First-principles data

r²SCAN gives a Si vacancy with added 3 H near the interface of nitrided SiO2 on 4H-SiC(11-20) (2.2 Å into the 4H-SiC from interface 1) (remark: one site in one model; one charge is only metastable; the defect moves or rebonds away from this site; includes a wider rearrangement of the stack; its depth differs with its charge; the same calculation in HSE06 missed its lab check) a defect level (+3/+1) above EV of 4H-SiC of -0.72 eV and a defect level (+2/+1) above EV of 4H-SiC of -1.60 eV.